Task: estimate the r2SCAN result for Au$_{10}$ZnAg in C2/m, No. 12.
Answer: average distance from Ag to its 12 nearest neighbors 2.900 Å and average distance from Zn to its 12 nearest neighbors 2.871 Å

Task: estimate the r2SCAN result for K3NaAg2Te3 in Amm2.
Answer: average distance from Ag to its 12 nearest neighbors 3.457 Å

Task: estimate the r2SCAN result for Pd$_{6}$CuAg$_{2}$Zn$_{3}$ in P$\bar{1}$, No. 2.
Answer: average distance from Ag to its 12 nearest neighbors 2.782 Å

Q: What does r2SCAN give for VAg$_{3}$Au in Cmcm, No. 63 (remark: not the ground state; doubtful)?
A: The average distance from Ag to its 12 nearest neighbors is 2.866 Å.